Lu2CoGa3 (P-3m1) was studied in DFT (r2SCAN), where its logarithmic volume derivative of the magnetic moment equals 1.50 and its bulk modulus (K) equals 95.1 GPa.
Within hybrid DFT (HSE06), Cs2SrIrO6 (Fm-3m) is found to have a calculated band gap in one spin channel of 1.46 eV.
Within DFT (r2SCAN), Cu2PtAl (I-4m2) is found to have an average QTAIM atomic volume of Cu of 11.9 Å³, an average QTAIM atomic volume of Pt of 22.2 Å³ and an average QTAIM atomic volume of Al of 5.8 Å³.
HfCl3 (P6_3/mcm) was studied in r2SCAN+rVV10, where its reflectance (λ = 450 nm) equals 9 %, its reflectance (λ = 550 nm) equals 35 %, its reflectance (λ = 633 nm) equals 37 % and its reflectance (λ = 650 nm) equals 37 %.